Computed values

wurtzite-structure ZnO with 8.33% of its cation sites occupied by Ca, (0001) layer, +3% biaxial strain, one quasi-random Zn44Ca4O48 structure, lowest polarization-inversion path found with no constraint on the path, 48 formula units by DFT-LDA (remark: not checked against measurements) => transition-state energy for polarization switching, relative to the initial polar state 42.2 meV per formula unit
reaction IrCp(CO)2* → IrCp(CO)* + CO* on Ir(111) precovered with 5.6 CO per nm², supercell area of 1.61 nm² by harmonic transition-state theory on rev-vdW-DF2 (remark: this method missed its lab check on clean surfaces' barriers; an adsorbate's ring lies on the surface, and has nearly left its metal; may be too fast, as any rise to the separated fragments isn't counted) => log10 of the forward rate constant in s⁻¹ at 200 °C 10.2, log10 of the forward rate constant in s⁻¹ at 300 °C 10.6, log10 of the forward rate constant in s⁻¹ at 400 °C 10.9
ZnSnO3 in the amorphous state, reaction Zn-O + H2 → Zn-H + H-O of one molecule with one Zn-O bond, one representative bond of length 1.99 Å between the attacked Zn (bound to 4 O) and the departing O (bound to 4 Zn, at 90°, 109° and 113° to the bond) by r2SCAN on r2SCAN+rVV10 geometries (remark: not checked against measurements; a learned potential made the glass; the search is unsure in glasses with a metal) => encounter complex energy relative to the infinitely separated molecule and glass 1.27 eV
COOH adsorbed on Ru(10-15) precovered with 1.2 chd per nm², 1.69 nm² cell, chd: 1,3-cyclohexadiene by r2SCAN+rVV10//rev-vdW-DF2 (remark: the same calculation in rev-vdW-DF2 missed its lab check on clean surfaces; the clean surface's cell may differ in width) => adsorption energy difference from the bare surface (positive if weaker) 0.06 eV
W2N in I41/amd, Mg migration by the interstitial mechanism by r2SCAN meta-GGA => Bader atomic charge of magnesium in the transition-state configuration 1.55 e, local magnetic moment on Mg in the transition state 0 μB, relaxation volume at the saddle point 20.3 Å³, minimum Mg-N distance at the transition state 2.08 angstrom, minimum Mg-W distance at the transition state 2.24 angstrom
hexagonal WC in P-6m2, WC structure, sheared on the (11-20) plane in the [0001] direction, all other stresses zero by RPBE (remark: not checked against measurements) => γ_eng at τ_peak 21 %
gas-phase abstraction Rh(EtCp)(chd) + F → Rh(cyclo[C(CHCH3)CHCHCHCH])(chd) + HF, chd: 1,3-cyclohexadiene by ωB97M-V//ωB97X-D3(BJ) (remark: this method missed its lab check on activation energies) => activation enthalpy ΔH‡ at 298 K for the doublet pathway from isolated reactants -147.8 kJ mol⁻¹
Nb diffusion along the Σ7 (321)[-111] symmetric tilt grain boundary in bcc Mo by r2SCAN meta-GGA (remark: this method missed its lab check) => segregation energy relative to the most stable site in bulk Mo (negative = favourable) -0.27 eV
(2×1)-reconstructed Si0.5Ge0.5(100) surface with each dimer atom terminated by one hydrogen atom, etch step (*GeH)(*Si)2SiH + H(g) → (*Si)2SiH2 + *GeH• (H• breaking the Si-Ge dimer bond, from the Si side), at a site with one Si that starts bonded to H at 1.49, Si at 2.35, Si at 2.36 and Ge at 2.46 Å, whose 2.46 Å bond breaks, 1.22 nm² cell by r2SCAN+rVV10 (remark: one random arrangement of the alloy) => ZPE correction to ΔE_rxn (product relative to separated reactants) 0.17 eV
clean (010) face of orthorhombic NiSi (Pnma, shortest axis b), N atom (bonded to C and W, and to Si of the surface) of intact adsorbed W(NtBu)2(NMe2)2, 0.44 nm⁻² coverage by RPBE ΔSCF on r2SCAN+rVV10 geometries (remark: its lab check passed, but had no case like this; the thin slab distorts; the surface is metastable, as it has a lower form; partly dissociated, with a bond stretched by over 18%) => N 1s BE (vs. E_F, one-point calibration to experiment) 397.45 eV
substitutional oxygen defect (O_C) near the SiO2-on-SiC interface (4H polytype, (11-20) plane), interface 1, 2.5 Å inside the 4H-SiC by r2SCAN meta-GGA (remark: one site in one model; shallow levels aren't counted) => stable charge state at the VBM of 4H-SiC 1 e, stable charge state at the CBM of 4H-SiC 0.00 e
hydroxylated (101) face of α-cristobalite SiO2 with 4.9 OH nm⁻² present as single silanols, band of the Si-O stretch of OH bonded to Hf and Si (one mode per cell) at the reacting site before the step O-HfCl3* + glycol → O-HfCl2(OCH2CH2OH)* + HCl (earlier: HfCl4 binds at O-H and loses Cl as HCl), 1.6 nm² surface cell by DFT (PBEsol) (remark: such values missed their lab check in r2SCAN+rVV10; less sure, as it couples to atoms that were held) => wave number (harmonic) 807 cm⁻¹
initially bare Cu(111), then modified (added F: 4.6 per nm²), recoil ejection of Cu from the surface, kick along the outward normal to the Cu atom, which has 9 Cu-Cu and 1 Cu-F bonds to the surface and lies 1.45 Å below the highest atom, 0.66 nm² cell at 0 K, one trajectory after a recoil of 5.57 eV by r2SCAN molecular dynamics (remark: may be off, as the trajectory didn't conserve energy well) => attractive force drawing Cu back to the surface after 126.94 fs 0.64 eV/Å, attractive force drawing Cu back to the surface after 162.9 fs 0.26 eV/Å
orthorhombic HfO2 in Pca21, Si_Hf-F_O pair, charge 0, spin 1/2, on the O site with 3 Hf at a mean 2.10 Å, about C1 symmetry, nucleus: O with 1 Si at 1.70 Å and 2 Hf at 2.10 to 2.23 Å, 1.7 Å from the atom with the most spin by HSE06 hybrid DFT (remark: this charge is never the stable one; the electron may be partly the host's own) => spin-up minus spin-down p occupation in the atom's PAW sphere 0.027 electrons
reaction Si2H6* + Cl* → SiH3SiH2* + HCl* on Ru/Si-terminated CsCl-type RuSi(110) precovered with 7.2 Cl per nm², supercell area of 0.97 nm² by rev-vdW-DF2 (remark: this method missed its lab check on clean surfaces' barriers; an adsorbed state may be short-lived; the surface itself rearranges; an adsorbate has partly split; the barrier may be far too high, as the path may not begin at the reactant's lowest pose; the layer rearranges into a higher form than its reference, and a lower one may exist) => reverse reaction barrier with respect to separately adsorbed products 0.97 eV
thermal ALD of ZrSi2 on Si-terminated ZrSi2(021) (axes c < a < b) from Zr(N(CH3)2)3Cp, then SiHCl3, then H2, doses: 10 Pa for 2 s then 100 Pa for 10 s then 100 Pa for 10 s, with 5 s purges by a mean-field microkinetic model on rev-vdW-DF2 (worse than guessing on published processes) (remark: this model missed its lab check; the model has no sink for the precursor's carbon, so any that stays limits growth; some by-products' volatility is assumed; saturation is unsure, as dense layers rebuild the surface; no growth of ZrSi2, with solid ZrN favoured; that may be false, as this functional puts deposition too far uphill) => net Si growth per cycle at 100 °C 0.00 atoms/nm², net Zr growth per cycle at 100 °C 0.00 atoms/nm², net Si growth per cycle at 200 °C -0.036 atoms/nm², net Zr growth per cycle at 200 °C 0.00 atoms/nm²